According to HSE06+D3, ordered Mg0.5Cd0.5I2 [P2/m] has a volume of 36.5 Å³/atom.

According to optB88-vdW, Li2AgI3 [Cmc21] has a volume of 34.3 Å³/atom.

According to CHGNet 0.3.0+D3(BJ) (machine-learned potential), the barium strontium cadmium arsenide BaSrCdAs2 [Cmc21] has a volume of 29.6 Å³/atom.

According to DFT-PBEsol, PtPd3Cu3 intermetallic [R-3] has a volume of 13.3 Å³/atom.